Calculated properties

α-MgAgSb
functional: PBEsol
density of states within about 0.4 eV of the Fermi level: 0.120 states/eV per atom

triclinic W4AlIn3O16 [P-1]
functional: EV93
density of states within about 0.4 eV of the Fermi level: 0.421 states/eV per atom

hexagonal Sr5Ir3O12 [P-62m]
functional: r²SCAN
density of states within about 0.4 eV of the Fermi level: 0.516 states/eV per atom

β-Nb2C, Ce incorporated on the Nb sublattice, substitution level 1/18
functional: M06-SX
density of states within about 0.4 eV of the Fermi level: 0.328 states/eV per atom

rhombohedral Ti2PdCu2Zn2 [R-3m]
functional: PBEsol
density of states within about 0.4 eV of the Fermi level: 0.592 states/eV per atom
spin polarisation near the Fermi level: 0.45 %
largest spin moment on one atom: 0.420 μB

tetragonal NiSbO4 [I41md]
functional: vdW-DF-C09
density of states within about 0.4 eV of the Fermi level: 0.307 states/eV per atom
spin polarisation near the Fermi level: -12.18 %
largest spin moment on one atom: 0.787 μB

tetragonal Y4CNO2 [I4/mmm], neutral interstitial N, periodic cell with 32 atoms
functional: SOGGA
density of states within about 0.4 eV of the Fermi level: 0.215 states/eV per atom

HfNi2Si2 [I4/mmm]
functional: r²SCAN+SOC
density of states within about 0.4 eV of the Fermi level: 0.527 states/eV per atom

trigonal TaSi2 [P3112], Cr incorporated on the Ta sublattice, substitution level 1/9
functional: HSE06
density of states within about 0.4 eV of the Fermi level: 0.235 states/eV per atom

HfTiCr4 [F-43m], neutral Hf-on-Cr antisite, 24-atom cell
functional: SCAN
density of states within about 0.4 eV of the Fermi level: 0.768 states/eV per atom

tetragonal Pd4Cu3As [I4/mmm]
functional: HSE06
density of states within about 0.4 eV of the Fermi level: 0.295 states/eV per atom

orthorhombic V4C3 [Cmmm], neutral vacant C site (site 2 of 2), periodic cell with 28 atoms
functional: HSE06
density of states within about 0.4 eV of the Fermi level: 0.469 states/eV per atom

hexagonal Y3Rh2AgIn3 [P-62m], Pb incorporated on the In sublattice, with 11.1% lead
functional: r²SCAN+rVV10
density of states within about 0.4 eV of the Fermi level: 0.564 states/eV per atom

tetragonal HfPdCu [P4/nmm], Ag incorporated on the Pd sublattice, substitution level 1/8
functional: AM05
density of states within about 0.4 eV of the Fermi level: 0.340 states/eV per atom

trigonal FeCo4 [P-3m1], Ru incorporated on the Fe sublattice, with 25% ruthenium
functional: OFR2
density of states within about 0.4 eV of the Fermi level: 0.961 states/eV per atom
spin polarisation near the Fermi level: -53.81 %
net spin moment of the cell: 33.74 μB
largest spin moment on one atom: 2.575 μB

PdAgTl2Cl6 [I4/m], Cd substituting for Tl, 1 in 6
functional: TASK
density of states within about 0.4 eV of the Fermi level: 0.226 states/eV per atom

monoclinic MgAgF4 [P21/c]
functional: r²SCAN+SOC
density of states within about 0.4 eV of the Fermi level: 0.302 states/eV per atom

BaIrPtGa2 [P4/nmm]
functional: HSE06
density of states within about 0.4 eV of the Fermi level: 0.370 states/eV per atom

RuO2 [P42/mnm], N substituting for O, 25% N
functional: optB88-vdW
density of states within about 0.4 eV of the Fermi level: 0.847 states/eV per atom

cubic Sr2ZrAlO6 [Fm-3m], Ti incorporated on the Zr sublattice, substitution level 1/4
functional: PBEsol
density of states within about 0.4 eV of the Fermi level: 0.483 states/eV per atom
spin polarisation near the Fermi level: -4.79 %
largest spin moment on one atom: 0.039 μB

tetragonal Ti3CN2 [P4/nmm], neutral vacant N site (site 2 of 2), periodic cell with 48 atoms
functional: HISS
density of states within about 0.4 eV of the Fermi level: 0.247 states/eV per atom

orthorhombic La6Sc3CoPt5 [Cmmm], near pair
functional: r²SCAN+SOC
density of states within about 0.4 eV of the Fermi level: 0.924 states/eV per atom

rhombohedral Sc4Pd2AuAg [R-3m]
functional: r²SCAN
density of states within about 0.4 eV of the Fermi level: 0.715 states/eV per atom

hexagonal YRh3B2 [P6/mmm], S incorporated on the B sublattice, substitution level 1/12
functional: vdW-DF
density of states within about 0.4 eV of the Fermi level: 0.368 states/eV per atom